Calculated properties

Formula	Symmetry	Method	Remark	Result
ordered W0.25Mo0.75Cr	Pmmm	r²SCAN	-	average volume per atom 13.6 Å³/atom
BaSr2SbN	P4/mmm	r2SCAN+rVV10	-	mean Ba Bader volume 27.4 Å^3; mean Sr Bader volume 20.9 Å^3; mean Sb Bader volume 57.3 Å^3; mean N Bader volume 20.5 Å^3
MgO3Zn2	Immm	r2SCAN+SOC	-	spin splitting of the valence band 0.00 meV; valence-band spin-splitting coefficient α 0.00 eV Å; conduction-band spin splitting 0.00 meV; conduction band spin splitting parameter α_c 0.00 eV Å
IrLi2PdSc2Sn2	P-4m2	r²SCAN	-	abs. cross section per particle volume (small sphere in water, 400–700 nm) 7.9 μm²/μm³; abs. cross section per particle volume (small sphere in water, 700–1350 nm) 6.4 μm²/μm³
Mn(BF4)2	C2/m	r2SCAN+U+rVV10	elastically unstable	C46 -12.1 GPa
CoHf4P2Pd	Pm	r²SCAN	-	calculated E_gap 0.00 eV
BaLaMnNbO6	P1	r2SCAN+U	-	number of 3d electrons per manganese atom in filled states 5.2; Mn 3d-band center vs. VBM (occupied states) -2.39 eV; number of 4d electrons per niobium atom in filled states 2.6; Nb 4d-band center vs. VBM (occupied states) -4.77 eV; number of 2p electrons per oxygen atom in filled states 5.0; O 2p-band center vs. VBM (occupied states) -3.32 eV
LaNPtSi	P4/nmm	r²SCAN	-	formation energy from the elements -1.37 eV/atom
Ni3OF5	Pmn21	r2SCAN+U	-	NN Ni–O separation 1.92 Å; NN Ni–F separation 2.00 Å
LiNbPt6	P4/mmm	r²SCAN	-	number of 4d electrons per niobium atom in filled states 4.1; centre of gravity of the occupied Nb 4d states with respect to the Fermi energy -3.81 eV; number of 5d electrons per platinum atom in filled states 8.9; centre of gravity of the occupied Pt 5d states with respect to the Fermi energy -3.59 eV
Al2B2Co5Ge	P4/mbm	r²SCAN	-	NN Co–B separation 2.00 Å; NN Co–Ge separation 2.38 Å; NN Al–B separation 2.43 Å
RhPt5	P4/mmm	r²SCAN	-	Fermi-level DOS projected onto Rh 4d orbitals (per eV per Rh atom) 1.55; Fermi-level DOS projected onto Pt 5d orbitals (per eV per Pt atom) 1.38
Hf3S6Sc	C2/m	r²SCAN	-	average volume per atom 20.0 Å³/atom
I6K2NaY	R3	r2SCAN+rVV10	-	calculated min. direct gap (incl. SOC) 3.54 eV
ordered Cd0.5Zn0.5O	R3m	r2SCAN shifted to the HSE06 gap	-	calculated onset energy in excess of the band gap E_g 0.00 eV; energy at which direct absorption first reaches 10 per micrometre 1.92 eV; direct optical absorption coefficient α at λ = 589 nm 11 per μm; ideal solar cell efficiency for a 0.5 μm thick absorber with direct absorption only 32.8 %
SrCa2SnTe4	P2/m	r2SCAN+rVV10	-	effective electron mass in the b direction 0.31 m0; m_e* (2° from [101]) 0.35 m0; m_e* (2° from [10−1]) 0.65 m0